First-principles data

crystal	symmetry	case	method	remark	result
monoclinic GaAl2Sb3 (gallium aluminum antimonide)	P2	substitutional In impurity at the Ga site (In_Ga), 1-in-4 replacement	r²SCAN	-	calculated largest gap near EF 0.943 eV; calculated electronic gap between occupied and empty levels 0.943 eV
tetragonal Li2K2SSe	P4mm	substitutional As impurity at the S site (As_S), 1-in-4 replacement	HSE	-	calculated largest gap near EF 1.731 eV; calculated electronic gap between occupied and empty levels 0.849 eV; total magnetic moment per cell 1 μB; largest local spin magnetic moment μ_spin 0.469 μB
monoclinic MgPb2SnTe4 (magnesium lead tin telluride)	P2/m	-	MVS	-	calculated largest gap near EF 0.329 eV; calculated electronic gap between occupied and empty levels 0.329 eV
half-Heusler PtTiGe	-	substitutional Te impurity at the Ge site (Te_Ge), 12.5% Te-doped	LDA	doubtful: the moment doesn't fit the electron count, so bands are partly filled on this k-mesh	calculated largest gap near EF 0.784 eV; calculated electronic gap between occupied and empty levels 0.000 eV